Compound; Case; Method; Remark; Rh 3d5/2 binding energy (referenced to the Fermi level, calibrated to one measured line) [eV]; Rh 3d5/2 BE shift from the substrate signal [eV]
bare Rh(111); "surface Rh atom (bonded to 9 Rh, and to N of the adsorbate; 0.1 Å above the adsorbate-free surface's top heavy atom; one of 2 alike) beside the adsorbed product of the step SiMe3(NMe2) → SiMe3* + NMe2*, coverage 1.01 per nm²"; RPBE ΔSCF on r2SCAN+rVV10 geometries; "its lab check passed, but had no case like this; the product may have lower forms"; 307.12; -0.10